First-principles data

AuCuAsO4 (I-4) by r2SCAN → formation energy -0.70 eV/atom
Si$_7$C (#25) by r2SCAN → formation energy 0.13 eV/atom
YScCSe (#187) by MS1 → formation energy -1.25 eV/atom
CaSbS$_2$Br (#12) by rev-vdW-DF2 → formation energy -1.36 eV/atom
La4S2TeSeH4 (C2/m) by optB88-vdW (remark: doubtful: it includes the strain energy of another functional's geometry) → formation energy -1.61 eV/atom
CsKLi4AsP (Pmm2) by r2SCAN → formation energy -0.68 eV/atom
Y$_2$PtAg (#38) by SOGGA → formation energy -0.73 eV/atom
ZrSc$_2$Pt$_3$Pd$_3$In$_3$ (#44) by PBEsol → formation energy -0.88 eV/atom